When a surface Co atom (bonded to H and 9 Co, and to C of the adsorbate; level with the adsorbate-free surface's top heavy atom) beside intact adsorbed CoCp2 on bare Co(0001) slab (adsorbate coverage of 1.19 per nm²) is calculated with r2SCAN+rVV10 (remark: partly dissociated, with a bond stretched by over 18%; at best metastable, as a reacted form is lower), the cobalt–hydrogen bond length is 1.85 angstrom, the shortest Co–Co bond length is 2.36 angstrom, the longest Co–Co bond is 2.52 angstrom and the substrate–adsorbate bond distance d(Co–C) is 2.21 angstrom.